{"formula": "tetragonal Nb4Zn5", "sg": "I4/mmm", "xc": "DFT (r2SCAN)", "lightness (L*)": 76, "CIELAB red-green coordinate a*": 0.00, "b* value": 1, "colour coordinate C* (CIELAB)": 1}